At the DD-RSH-CAM level, substitutional Sn on the Se site (Sn_Se) in orthorhombic GeSe shows a closest tin–germanium distance, charge state 0 of 2.69 Å, a magnitude of the Sn displacement from its lattice site for defect charge 0 of 0.09 Å, a closest tin–germanium distance, charge state -1 of 2.69 Å, a magnitude of the Sn displacement from its lattice site for defect charge -1 of 0.14 Å, a closest tin–germanium distance, charge state -2 of 2.67 Å and a magnitude of the Sn displacement from its lattice site for defect charge -2 of 0.06 Å.